* monoclinic HfZrO<sub>4</sub> [Pc, monoclinic], point defect Cu<sub>Hf</sub>, ordered phase of the alloy, minimum-energy defect configuration at each q: HSE06 hybrid DFT (remark: the supercell may bias an open shell's anisotropy; not checked against measurements) gradient of formation energy against tensile biaxial strain, (001) plane, charge -2, p-type limit (E<sub>F</sub> at VBM) 25 meV/%, strain derivative of the defect formation energy under uniaxial tension along [100], charge state -2, Fermi level at the VBM 35 meV/%
* baddeleyite-type HfO<sub>2</sub>, H<sub>i</sub>-W<sub>Hf</sub> complex, lowest-energy configuration for each charge state: r2SCAN meta-GGA (remark: the supercell may bias an open shell's anisotropy; not checked against measurements) gradient of formation energy against tensile biaxial strain, (001) plane, charge +1, p-type limit (E<sub>F</sub> at VBM) 11 meV/%, strain derivative of the defect formation energy under uniaxial tension along [100], charge state +1, Fermi level at the VBM 22 meV/%
* sapphire (Al<sub>2</sub>O<sub>3</sub>), point defect W<sub>Al</sub>, lowest-energy configuration for each charge state: HSE06 hybrid DFT (remark: the supercell may bias an open shell's anisotropy; not checked against measurements) rate of change of formation energy with (001) in-plane biaxial tensile strain at charge 0 -261 meV/%, dE_f/dε (uniaxial stress ∥ [100], tensile ε > 0, q = 0) -91 meV/%
* InGaZnO4 [#10], technetium dopant on a gallium site, ordered-cation model, ground-state structure for each q: DD-r2SCAN (remark: the supercell may bias an open shell's anisotropy; not checked against measurements) gradient of formation energy against tensile biaxial strain, (001) plane, charge +1, p-type limit (E<sub>F</sub> at VBM) 8 meV/%, strain derivative of the defect formation energy under uniaxial tension along [100], charge state +1, Fermi level at the VBM 39 meV/%
* beta-Si<sub>3</sub>N<sub>4</sub> [P6<sub>3</sub>/m, hexagonal], point defect Mn<sub>Si</sub>, lowest-energy configuration for each charge state: HSE06 hybrid DFT (remark: the supercell may bias an open shell's anisotropy; not checked against measurements) rate of change of formation energy with (001) in-plane biaxial tensile strain at charge 0 -22 meV/%, minimum ∂E<sub>form</sub>/∂ε over orientations, uniaxial tension along [100] with lateral relaxation, charge state 0 -17 meV/%, dE_f/dε for uniaxial stress ∥ [100] (ε > 0 in tension, q = 0, max. over orientations) 0 meV/%
* monoclinic Ga<sub>2</sub>O<sub>3</sub>, H<sub>i</sub>-V<sub>Ga</sub> complex, lowest-energy configuration for each charge state: DD-r2SCAN (remark: the supercell may bias an open shell's anisotropy; not checked against measurements) gradient of formation energy against tensile biaxial strain, (001) plane, charge -1, p-type limit (E<sub>F</sub> at VBM) 150 meV/%, strain derivative of the defect formation energy under uniaxial tension along [100], charge state -1, Fermi level at the VBM 1 meV/%
* α-quartz SiO<sub>2</sub>, substitutional vanadium impurity at the Si site, lowest-energy configuration for each charge state: DD-r2SCAN (remark: the supercell may bias an open shell's anisotropy; not checked against measurements) rate of change of formation energy with (001) in-plane biaxial tensile strain at charge 0 -53 meV/%, minimum ∂E<sub>form</sub>/∂ε over orientations, uniaxial tension along [100] with lateral relaxation, charge state 0 -34 meV/%, dE_f/dε for uniaxial stress ∥ [100] (ε > 0 in tension, q = 0, max. over orientations) 1 meV/%
* bixbyite In<sub>2</sub>O<sub>3</sub>, F<sub>i</sub>-F<sub>O</sub> complex, lowest-energy configuration for each charge state: DD-r2SCAN (remark: the supercell may bias an open shell's anisotropy; not checked against measurements) lower bound over defect orientations of the formation energy change per unit tensile biaxial strain in the (001) plane, charge +1, Fermi level at VBM -126 meV/%, max. slope of formation energy vs. (001) biaxial tensile strain across orientational variants of the defect, q = +1, E<sub>F</sub> = VBM -82 meV/%, rate of change of the formation energy with uniaxial-stress tensile strain along [110], q = +1, Fermi energy at the valence band edge, lowest value over orientations -86 meV/%, upper limit over orientations of the formation energy vs. tensile strain slope, uniaxial stress along [110], charge +1, Fermi energy at the valence band edge -1 meV/%
* MgO, point defect Cd<sub>Mg</sub>, lowest-energy configuration for each charge state: DD-r2SCAN (remark: the supercell may bias an open shell's anisotropy; not checked against measurements) lower bound over defect orientations of the formation energy change per unit tensile biaxial strain in the (001) plane, charge +1, Fermi level at VBM -153 meV/%, max. slope of formation energy vs. (001) biaxial tensile strain across orientational variants of the defect, q = +1, E<sub>F</sub> = VBM -77 meV/%, rate of change of the formation energy with uniaxial-stress tensile strain along [110], q = +1, Fermi energy at the valence band edge, lowest value over orientations -72 meV/%, upper limit over orientations of the formation energy vs. tensile strain slope, uniaxial stress along [110], charge +1, Fermi energy at the valence band edge -36 meV/%